{"compound": "hexagonal lanthana", "system": "Cu_{La}", "method": "HSE06", "shortest Cu–O separation, defect charge +1 [angstrom]": 1.93, "off-center displacement of Cu (charge state +1) [angstrom]": 0.93, "shortest Cu–O separation, defect charge 0 [angstrom]": 1.83, "off-center displacement of Cu (charge state 0) [angstrom]": 1.07, "shortest Cu–O separation, defect charge -1 [angstrom]": 1.92, "off-center displacement of Cu (charge state -1) [angstrom]": 1.03}
{"compound": "rhombohedral BTO", "space_group": "R3m", "system": "Cu_{Ti}", "method": "r²SCAN", "remark": "this charge state isn't settled", "shortest Cu–O separation, defect charge +1 [angstrom]": 1.92, "off-center displacement of Cu (charge state +1) [angstrom]": 0.13}